Simulation summary

[r²SCAN+D4] Mo3O2S7 (Amm2): volume = 20 Å³/atom
[PBEsol] SiO2: α-quartz with 2 C, 1 N and 1 H added, and 2 Si removed, structure da8709: energy from the start = -0.24 eV
[r2SCAN meta-GGA] TiNb4GaSn2 intermetallic (I4/mcm): density = 8.31 g/cm³, energy above competing phases = -5 meV/atom, cohesive energy = 5.32 eV/atom, states at Fermi level = 0.68 per eV per atom
[PBEsol] Al2O3: the α-Al2O3(0001) surface with 2 Cl and 2 H added, and 1 O removed, structure 5be024: energy from the start = -0.95 eV